{"compound": "monoclinic HfBaAsPO₈", "space_group": "Cm", "method": "HSE06 hybrid DFT", "alloy formation enthalpy from the C2/m parent compounds BaHfP₂O₈ and BaHfAs₂O₈ [meV per atom]": 4.766}